Simulation summary

formula & symmetry & case & functional & remark & result \\
\hline
F at the Mo(110)/TaN(0001) coincidence interface with Ta-terminated WC-type TaN & - & most stable interstitial site, one solute atom per 1.05 nm², matched at 15:14 surface cells, rotated by 0.4°, TaN strained by 1.4% and -0.7% & r2SCAN meta-GGA & not checked against measurements; an idealized interface, with no sites tried inside the TaN & segregation energy relative to a substitutional site in bulk Mo (negative = favorable segregation) -1.91 eV \\
Te⁻ + F channel of DEA to gaseous TeF & - & - & PBE0-D3(BJ)//ωB97X-D3(BJ) & not checked against measurements & minimum energy thermochemically required for the reaction at 0 K 1.52 eV \\
fluorine interstitial (F_i) in amorphous Ga-Zn oxide with Ga:Zn = 1:5 & - & charge -1, as a fluoride ion, with F bonded to Zn at 2.02 Å, Zn at 2.04 Å, Zn at 2.37 Å & r2SCAN meta-GGA & a learned potential made the glass & highest harmonic frequency from a partial Hessian of the defect atoms only 352 1/cm; AIM charge q(F) of that atom -0.80 e \\
aqueous Si–N cleavage of the Si(NH2)F2-N(SiH3)2 cluster model of SiN_x with water as the reactant and H3PO4 as the promoter & - & 3 further explicit waters, etchant at 1 mol/L, associative path & r²SCAN-D4/SMD//B3LYP-D4 & this method missed its lab check & ΔG_IM4 relative to the sum of the isolated reactants (adduct, T = 25 °C) -27.5 kJ mol⁻¹; ΔG(TS5) vs. separated reactants (H transfer, 25 °C) 7.7 kJ mol⁻¹; Gibbs energy change from the separated reactants to the fifth intermediate (adduct) at 25 °C -13.9 kJ mol⁻¹; free-energy change at 25 °C on going from the separated reactants to the sixth transition state (cleavage of the Si-N bond) 6.2 kJ mol⁻¹; product-complex free energy at 25 °C, referenced to the free reactants -54.8 kJ mol⁻¹ \\
monoclinic (P21/c) ZrO2 with Si on 6.25% of the cation sites & - & clamped to the polar phase's (111) plane at 0% biaxial strain, in its own lowest orientation, one quasi-random Zr30Si2O64 cell & HSE06 on r²SCAN+rVV10 geometries & not checked against measurements; the monoclinic phase is strongly distorted & offset of the highest occupied level from that of the polar Pca2_1 film, aligned at the anions -0.19 eV; CBO with respect to the polar Pca21 film, aligned at the anions 0.13 eV \\
(Ta, N) co-doped anatase TiO2 (1 Ta_Ti + 1 N_O in 16 f.u.) & - & lowest arrangement found, stress-free, space group Pm & r²SCAN+rVV10 & not checked against measurements & O contribution to the valence band maximum 0.56; N contribution to the valence band maximum 0.34; Ti contribution to the valence band maximum 0.07; normalised weight w_Ti at the conduction band edge 0.96 \\
gas-phase reaction GeH2(NMe3) → GeH2 + NMe3 & - & - & ωB97M-V//PBE0-D3(BJ) & not checked against measurements & enthalpy of bond dissociation at 298 K 115.1 kJ mol⁻¹; reaction Gibbs energy, ΔrG, at T = 298 K and p = 1 bar 70 kJ mol⁻¹; reaction Gibbs energy, ΔrG, at T = 500 K and p = 1 bar 40 kJ mol⁻¹; reaction Gibbs energy, ΔrG, at T = 700 K and p = 1 bar 11 kJ mol⁻¹ \\
diamond cubic Si & Fd-3m & Al_Si–v_Si complex, charge +1 & r2SCAN meta-GGA & such values missed their lab check; HSE06 may give another structure; one k-point can split like atoms by about 0.3 eV; the frozen core may make Si's shifts 10 to 20% too large & initial-state Si 2p binding-energy shift from the perfect crystal (mean over 3 atoms 2.8 Å from the defect's centre, the 4th highest in value of 4 sorts there) 0.38 eV; initial-state Si 2p core-level binding energy shift relative to pristine bulk for an atom 2.8 Å from the defect center (3rd highest value among 4 inequivalent site types at that distance) 0.43 eV; initial-state Si 2p core-level shift (ΔBE) from pristine bulk for one atom in the shell 2.8 Å from the defect center, ranked 2nd of the shell's 4 site classes by decreasing value 0.50 eV; Si 2p binding energy shift from the defect-free crystal in the initial-state approximation, for one atom 2.8 Å from the defect centre (highest value of 4 site types at this distance) 0.57 eV; initial-state Si 2p core-level shift (CLS) in binding energy vs. pristine bulk, mean over 3 atoms 4.0 Å from the defect centre 0.15 eV; initial-state Si 2p core-level shift (CLS) in binding energy vs. pristine bulk, mean over 6 atoms 4.7 Å from the defect centre 0.28 eV \\
the gas-phase dissociative electron attachment e⁻ + RuOF2 → RuF2 + O⁻ & - & - & B2GP-PLYP-D3(BJ)//ωB97X-D3(BJ) & not checked against measurements & minimum energy thermochemically required for the reaction at 0 K 3.06 eV \\
Ru(CH2CHCHCH2)(a) → Ru(a) + CH2CHCHCH2(a) on the (10-15) face of ruthenium & - & - & rev-vdW-DF2 & this method missed its lab check & forward activation barrier from the adsorbed reactant 0.82 eV \\
Ca–As pair (neutral atoms, isolated) & - & lowest electronic state found, head-on collision, by centre-of-mass energy & scalar-relativistic CCSD(T) & not checked against measurements & turning-point distance for a collision energy of 1000 eV 0.531 Å; turning-point distance for a collision energy of 3000 eV 0.3623 Å \\
phosphorus atom replacing indium in a free-standing InSe monolayer & - & - & HSE06 hybrid DFT & such sites, shapes and spins missed their lab check & overall spin moment when the charge is 0 0.0 μB; separation between the P atom and its closest neighbour, Se, for q = 0 2.29 Å; Bader (QTAIM) charge of the P atom, q = 0 -0.11 e; overall spin moment when the charge is -1 1 μB; separation between the P atom and its closest neighbour, Se, for q = -1 2.29 Å; Bader (QTAIM) charge of the P atom, q = -1 -0.28 e \\
Ni & Fm-3m & kink in a step parallel to the [011] direction on the (100) facet, unreconstructed, from the vicinal (11 -2 1) surface with kinks 7.3 Å apart and terraces 9.0 Å wide & RPBE on rescaled PBEsol geometries & the same calculation in r2SCAN+rVV10 missed its lab check & kink energy 149 meV; average distance between independent, thermally generated kinks as estimated at 25 °C 41 nm; average distance between independent, thermally generated kinks as estimated at 200 °C 5.0 nm; average distance between independent, thermally generated kinks as estimated at 400 °C 1.8 nm \\
cubic BN & - & H_i defect, neutral, 1 unpaired electron, 1e20 defects/cm³ & PBEsol (partly with r²SCAN force constants) + T-matrix and Boltzmann transport & the same calculation in r2SCAN missed its lab check; leaves out scattering by the defect's spin or reorientation; from a small supercell, whose images affect the defect strongly & ⟨τph-def⁻¹⟩ at 3 THz 0.047 ns⁻¹; ⟨τph-def⁻¹⟩ at 4 THz 0.16 ns⁻¹; ⟨τph-def⁻¹⟩ at 6 THz 0.99 ns⁻¹; ⟨τph-def⁻¹⟩ at 8 THz 4.2 ns⁻¹; ⟨τph-def⁻¹⟩ at 12 THz 73 ns⁻¹; ⟨τph-def⁻¹⟩ at 16 THz 88 ns⁻¹ \\
arsenic incorporated at one Si lattice site 2.5 Å beneath the Si-terminated (112) surface of WSi2 (tetragonal) & - & - & rev-vdW-DF2 & this method missed its lab check on pure metals & reaction energy of As-for-Si substitution by AsH3 gas, with 3/2 H2(g) and solid Si as by-products -0.02 eV; energy of segregation from the corresponding site 4.4 Å deep to this site (negative if favorable) 0.08 eV \\
amorphous In-Ga mixed oxide with a molar In-to-Ga ratio of 1:5 & - & Ga atom (neighbours O at 1.84, 1.88 and 1.88 Å; nearest metal Ga at 2.80 Å; 1.82 Å from the defect) with the most spin in its sphere at an O vacancy (charge +1; the missing O was bonded to 1 In and 2 Ga; nearest metals Ga at 1.8 Å, Ga at 2.0 Å, In at 2.1 Å, Ga at 3.6 Å and Ga at 3.6 Å) & r2SCAN meta-GGA & a learned potential made the glass; this form is never the stable one in HSE06 & s-orbital spin population in the atom's PAW sphere 0.096 electrons; α minus β p-electron population in the atom's PAW sphere 0.099 electrons; on-site d spin population (PAW sphere) 0.006 electrons \\
O vacancy near the interface of amorphous HfO2 on one-layer WSe2 & - & 6.3 Å into the amorphous HfO2 from interface 2, at a site bonded to 3 Hf & HSE06+D3(BJ) & one site in one model; one charge is only metastable; the glass itself may hold the carrier; the defect moves or rebonds away from this site; not converged with the cell's size; a lower structure may be missing; this method missed its lab check; includes rebonding & offset ΔQ of the potential energy minima in the configuration coordinate diagram, +2/0 23.4 amu^½ Å \\
one Hf atom on free-standing monolayer 1H-TaS2 with one Ta vacancy & - & where it lands & rev-vdW-DF2 & the same calculation in r2SCAN+rVV10 missed its lab check & out-of-plane distance from the centre plane of the sheet 2.46 Å \\
a-InGaZnO4 & - & Ga atom (with a share of the trapped electrons; neighbours O at 1.89, 1.93 and 1.93 Å; nearest metal In at 2.64 Å; 3.13 Å from the defect) at interstitial H (charge -1; as a hydroxyl; nearest metals Ga at 2.4 Å, Zn at 2.6 Å, In at 2.8 Å, Ga at 3.1 Å and Zn at 3.3 Å) & r2SCAN meta-GGA & not checked against measurements; a learned potential made the glass; metals trap two of the electrons, and in HSE06 such forms are almost never as stable as charge +1; includes a lasting rearrangement of the glass; without the cell's charged background, about 0.2 eV higher per unit of positive charge; with the core hole its sign may differ & Ga 1s binding energy shift in the initial-state approximation, relative to the Ga mean in the pristine film 0.28 eV; Ga 1s binding energy shift in the initial-state approximation, relative to the same atom without the defect 0.31 eV \\
monoclinic HfO2 & P21/c & Sn on Hf's site next to Sn on Hf's site, charge 0 & r2SCAN meta-GGA & - & O Bader charge (one atom, 1.2 Å from the defect center) -1.29 e; O Bader charge (one atom, 1.5 Å from the defect center) -1.33 e; O Bader charge (one atom, 2.5 Å from the defect center) -1.29 e; O Bader charge (one atom, 2.6 Å from the defect center) -1.33 e; average Bader charge of 2 O atoms 2.8 Å from the defect center -1.34 e; average Bader charge of 2 O atoms 3.1 Å from the defect center -1.29 e \\
H2O adsorbed on AlN(0001), with OH on three in four of the top Al atoms and H2O on the rest & - & coverage 1.00 per nm², intact & r²SCAN+rVV10 & not checked against measurements; the slab has an unscreened polarization field; the surface is metastable, as it has a lower form & energy of adsorption, negative when adsorption is favorable -0.83 eV \\
monoclinic (P21/c) Hf0.5Zr0.5O2 with Ge on 6.25% of the cation sites & - & clamped to the polar phase's (001) plane at -3% biaxial strain, in its own lowest orientation, one quasi-random Hf15Zr15Ge2O64 cell & r2SCAN meta-GGA & not checked against measurements & orientationally averaged static dielectric constant, clamped cell 18.2; static ε^S33 in the film frame, long axis along the normal and twofold axis in the plane 15.5; mean optical dielectric constant 4.71; lowest principal static κ at fixed strain 15.2; intermediate principal static dielectric constant (strain-clamped) 19.3; ε_max^S (static, largest principal value) 20.1 \\
near-interface regular Ga–O bond, a-Al2O3 on a-InGa3Zn2O8 & - & 0.9 Å into the amorphous InGa3Zn2O8 from interface 2, total charge 0, reaction: Ga-O + H2 → Ga-H + H-O & HSE06 hybrid DFT & one path at one site in one model; not checked against measurements & initial-state energy relative to the isolated neutral site and gas-phase H2 0.64 eV; energy at the top of the minimum-energy path relative to the unreacted neutral site and isolated H2 1.58 eV; EFS − E(site⁰) − E(H2, gas) 1.17 eV \\
the gas-phase dissociation CF3CHF⁺ → CF3CH + F⁺ & - & parent molecule: 1,2,2,2-tetrafluoroethyl radical & ωB97M-V//ωB97X-D3(BJ) & not checked against measurements & dissociation energy at 0 K 13.10 eV \\
bare Cu(111) & - & tricarbonyl(2,3-dimethylbutadiene)ruthenium adsorbed on a full inhibitor layer of ethanol (bound by EtOH → C2H5O* + ½ H2; 4.7 per nm²), 1.48 nm² cell & r²SCAN+rVV10 & not checked against measurements & ΔE_ads for the molecularly adsorbed state (negative = stable) -0.48 eV \\
amorphous multicomponent oxide with In, Ga and Zn cations in a mole ratio of 1:3:2 & - & O atom (neighbours Ga at 1.88 Å (which has 5 O), Zn at 2.01 Å (4 O), Zn at 2.02 Å (4 O), Ga at 2.07 Å (4 O); 2.43 Å from the defect) at interstitial H (charge -1; as H on metal; nearest metals Ga at 1.5 Å, Zn at 2.6 Å, Ga at 3.0 Å, Ga at 3.0 Å and Ga at 3.1 Å) & r2SCAN meta-GGA & not checked against measurements; a learned potential made the glass; usually not the lowest form at this charge; without the cell's charged background, about 0.2 eV higher per unit of positive charge; with the core hole its sign may differ & O 1s binding energy shift in the initial-state approximation, relative to the O mean in the pristine film -0.06 eV; O 1s binding energy shift in the initial-state approximation, relative to the same atom without the defect -1.00 eV \\
gaseous ReCl4⁻ & - & quintet, anion of: rhenium tetrachloride & ωB97X-D3(BJ) & - & zero-point energy 0.120 eV; lowest harmonic wavenumber ν̃_min 16 1/cm; highest harmonic frequency 356 1/cm \\
HF-mediated Si–O bond scission in the SiO2 model cluster Si(OH)3-OSi(OH)F2 in water & - & 3 further explicit waters, etchant at 1 mol/L, associative path & r²SCAN-D4/SMD//B3LYP-D4 & this method missed its lab check & relative Gibbs energy of the pre-reactive complex (25 °C, separated reactants as zero) -1.2 kJ mol⁻¹; relative Gibbs free energy of TS1 (Si-F bond forming and 2 H transfers, 25 °C, separated reactants set to zero) 28.3 kJ mol⁻¹; free energy ΔG of the reaction intermediate referenced to infinitely separated reactants (adduct, 25 °C) 15.1 kJ mol⁻¹; Gibbs free energy of TS2 (Si–O bond cleavage with H transfer) relative to the separated reactants at 25 °C 28.3 kJ mol⁻¹; product-complex free energy at 25 °C, referenced to the free reactants -7.3 kJ mol⁻¹ \\
the gas-phase dissociative electron attachment e⁻ + RuH2F2 → RuH2F⁻ + F & - & - & PBE0-D3(BJ)//ωB97X-D3(BJ) & not checked against measurements & minimum energy thermochemically required for the reaction at 0 K 2.79 eV \\
SiO2(101) surface (α-cristobalite) bearing 4.9 OH/nm² as single silanols & - & reaction In-O-H* + HfCl4 → In-O-HfCl3* + HCl (next cycle's ligand exchange; following O-H* + InMe3 → O-InMe2* + CH4 and then O-InMe2* + H2O → O-InMe(OH)* + CH4 and then O-InMe(OH)* + H2O → O-In(OH)2* + CH4; the grafted In is bonded to one O and one OH of the surface), 1.63 nm² cell & HSE06-D3(BJ)//r²SCAN+rVV10 & not checked against measurements & adsorption energy prior to reaction, negative for binding -2.10 eV; E_rxn (separated products vs. separated reactants) -0.54 eV; overall reaction energy at the best site found, separated reactants to separated products -0.72 eV; E_rxn with the gaseous product still adsorbed, relative to the separated reactants -0.84 eV; E_des of the gaseous product 0.30 eV \\
amorphous Ga-Zn mixed oxide with a molar Ga-to-Zn ratio of 2:1 & - & Ga atom (neighbours O at 1.82, 1.86 and 1.94 Å; nearest metal Zn at 2.96 Å; 1.9 Å from the defect) with the most spin in its sphere at an O vacancy (charge +1; the missing O was bonded to 2 Ga and 1 Zn; nearest metals Ga at 1.9 Å, Zn at 2.0 Å, Ga at 2.2 Å, Ga at 3.2 Å and Ga at 3.5 Å) & HSE06 on r²SCAN geometries & a learned potential made the glass; this form is never the stable one in HSE06 & s-orbital spin population in the atom's PAW sphere 0.146 electrons; α minus β p-electron population in the atom's PAW sphere 0.127 electrons; on-site d spin population (PAW sphere) 0.008 electrons \\
aqueous Si–N cleavage of the SiF3-NHSiH3 cluster model of SiN_x with water as the reactant and NH3 as the promoter & - & 3 further explicit waters, etchant at 1 mol/L, an alternative to the lowest path found, associative path & ωB97M-V/SMD//B3LYP-D4 & this method missed its lab check; the vibrations don't confirm a saddle; ωB97M-V's Si-N barriers are far below those from measured etch rates & activation free energy at 25 °C (largest rise from the reactants or any earlier minimum) 33.7 kJ mol⁻¹ \\